DFT results

HfMo₂VO₈ (space group C222) | PET-OMat-S (machine-learned potential) (remark: not the ground state) | volume 13 Å³/atom
Rb2AgP (space group Cmcm) | r2SCAN | lowest zone-center optical phonon frequency (negative if imaginary) 52.38 1/cm
WMo₂TiSe₈ (space group P3m1), +3.6% strain applied along the [112̄0] axis | r2SCAN | mean density of states in a window of roughly ±0.4 eV centred on EF 0.148 states/eV per atom
C₁₀H₇Sb₃ (space group P1̄) | rVV10 | calculated Eg 0.7 eV